Calculated properties

crystal	symmetry	system	theory	remark	result	experiment
SnF4	C2/c	-	optB86b-vdW	-	calculated smallest direct gap 2.730 eV	-
B2Al3AsSb4	Cm	-	r²SCAN	-	calculated band gap 0.00 eV	-
Ni2CoTaO6	R3	-	HSE	-	net moment 0.40 μB per atom	-
21H-SiC	P3m1	ε_biax = +1% in the (0001) plane	DD-r²SCANH	-	calculated smallest direct gap 4.062 eV	unstrained SiC (cubic, F-43m): smallest direct gap 6.0 eV (300 K)
Mg2SbN3	C2/c	-	GGA-PBEsol	-	shear modulus (Hill average) 66.07 GPa; Young's modulus (Hill average) 169.4 GPa; Poisson's ratio (Hill average) 0.282; longitudinal speed of sound in a polycrystal 6.863 km/s; transverse speed of sound in a polycrystal 3.780 km/s	-
AsS	P63/mmc	-	r²SCAN+D3(BJ)	-	energy of formation 0.31 eV per atom	AsS (α, realgar, P21/c): formation enthalpy -36 kJ/mol (298.15 K)
CoRh3As4P4	P1	-	GGA-PBEsol	-	hole mass (harmonic mean over directions) 0.235 m_e	-
La5Ag4Si	P4/mmm	-	PET-OMAD-S (machine-learned potential)	without LO-TO splitting	top optical phonon 234 cm⁻¹	-